Calculated properties

Within DFT-r2SCAN, ScNbVMn3 [P63mc] is found to have a bulk modulus of 51 GPa. Within DFT-r2SCAN, NbCoB [Pnma] is found to have a calculated band gap of 0.00 eV. MoH₂F₈ [Cmc2₁, #36] was studied in DFT-HSE06, where its calculated lowest direct bandgap equals 5.42 eV. Within DFT-r2SCAN, CrSc₂N₃ [P3̄m1, #164] is found to have a largest atomic magnetic moment of 2.33 Bohr magnetons, a μ0M of 0.00 T and a FM stabilisation energy against the most favourable competing order of -124 meV per magnetic atom. Within DFT-r2SCAN, MoInO₃ [P2₁/c, #14] is found to have a V/N of 13.7 A^3/atom. AlCuYP [P4̄m2, #115] was studied in r2SCAN+rVV10, where its ΔE vs. competing phases equals 38 meV per atom and its D(EF) equals 0.15 per eV per atom. Cu₁₁Pd₃Ni₄Co₆ [P4mm, #99] was studied in DFT-r2SCAN, where its density equals 9.61 g/cm^3, its ΔE vs. competing phases equals 32 meV per atom, its cohesive energy equals 4.28 eV per atom and its D(EF) equals 0.51 per eV per atom. Ni₃CuLiO₈ [R3̄m, #166] was studied in r2SCAN+U, where its formation energy per atom equals -0.91 eV per atom. Within r2SCAN+rVV10, Zr₂N₂Te [P6₃/mmc, #194] is found to have a formation energy per atom of -1.71 eV per atom. Ba3Sc2P4 [R-3m] was studied in DFT-r2SCAN, where its calculated band gap equals 0.00 eV. Within DFT-r2SCAN, a (112̄0)-oriented surface of AlB2-type ZrB₂ is found to have an E_surf of 3.58 J m-2. Within DFT-r2SCAN, a (111)-oriented surface of Co₄Mn₂SbAs [P4/mmm, #123] is found to have an E_surf of 1.67 J m-2. Nd2TiVO6 [C2/c] was studied in DFT-r2SCAN, where its formation energy per atom equals -3.37 eV per atom. Within r2SCAN+U, a (110)-oriented surface of Mn₂SiO₄ [I4̄2d, #122] is found to have an E_surf of 0.98 J m-2. Within PBEsol+DMFT at 600 K with a fixed double counting, paramagnetic, Ti5Mn3C [P4/mmm] (double counting: fixed, bands: pbesol, kelvin: 600) is found to have a PM-state E_gap (DMFT) of 0.0 eV, a DMFT quasiparticle mass enhancement m*/mb of 1.63, a Sommerfeld parameter γ per f.u. in dynamical mean-field theory (DMFT) of 32.4 mJ/(mol K²), a largest PM-state long-lived site magnetic moment along one axis calculated with DMFT of 1.34 Bohr magnetons and a largest single-axis instantaneous local moment from dynamical mean-field theory of 2.38 Bohr magnetons. Within DFT-r2SCAN, SnBi₂CaO₈ [C2/m, #12] is found to have an elastic shear modulus of 69 GPa and an E-modulus of 179 GPa. Within r2SCAN+rVV10, In₂PdSiSe₆ [I4₁/amd, #141] is found to have a density of 5.75 g/cm^3, a ΔE vs. competing phases of 137 meV per atom, a cohesive energy of 3.50 eV per atom and a D(EF) of 0.19 per eV per atom. Within r2SCAN+rVV10, Co₂GeTe₅ [P2₁/c, #14] is found to have a calculated band gap of 0.00 eV. Within HSE06+D3, Mn₃Te₂Cl₄ [Pnnm, #58] is found to have a formation energy per atom of -1.26 eV per atom. Within r2SCAN+rVV10, a (100)-oriented surface of In₂Se₂S [Cc, #9] (remark: may be polar) is found to have an E_surf of 0.55 J m-2. CuFe₂Ge [F4̄3m, #216] was studied in DFT-r2SCAN, where its density equals 8.38 g/cm^3, its ΔE vs. competing phases equals 124 meV per atom, its cohesive energy equals 4.20 eV per atom and its D(EF) equals 0.50 per eV per atom. Within r2SCAN+rVV10, Sn₂InCuSiN₄ [P1, #1] is found to have a formation energy per atom of -0.23 eV per atom. FeCr₈Si₃ [P4₂/mmc, #131] was studied in DFT-r2SCAN, where its density equals 6.83 g/cm^3, its ΔE vs. competing phases equals 52 meV per atom, its cohesive energy equals 4.00 eV per atom and its D(EF) equals 0.74 per eV per atom. Within r2SCAN+rVV10, CdZnSnSbAsTe [P3m1] is found to have a density of 5.72 g/cm^3 and a cohesive energy of 2.69 eV per atom.